According to HSE06, Al-site Fe (FeAl) in melt-quenched amorphous aluminum-oxygen (40 at.% Al and 60 at.% O) (site-averaged) (remark: this method missed its lab check; a learned potential made the glass) has a vertical charge transition level above the VBM, charge +1 to 0 of 2.46 eV, a vertical (Franck–Condon) +1 → 0 transition level below the CBM of 2.99 eV, a vertical charge transition level above the VBM, charge 0 to -1 of 4.85 eV, a vertical (Franck–Condon) 0 → -1 transition level below the CBM of 0.62 eV, a vertical charge transition level above the VBM, charge -1 to 0 of 2.30 eV and a vertical (Franck–Condon) -1 → 0 transition level below the CBM of 3.16 eV.